Task: estimate the rVV10 result for a nanosheet of bismuth diselenide (C2/m) (1 ML).
Answer: electron affinity 4.43 eV

Task: estimate the LDA result for a (110)-oriented surface of Cu$_4$Ni$_4$Pd (I4/mmm) (film thickness 10.7 Å).
Answer: magnetic moment 0.16 μB/atom

Task: estimate the SCAN+rVV10 result for a (11$\bar{2}$0)-oriented surface of GaAu (P6$_3$/mmc) (film thickness 9.6 Å).
Answer: work function 4.59 eV

Task: estimate the WC result for the (100) surface of YFeCrSi2 (I-4m2) (5.8 Å film).
Answer: magnetic moment 0.68 μB/atom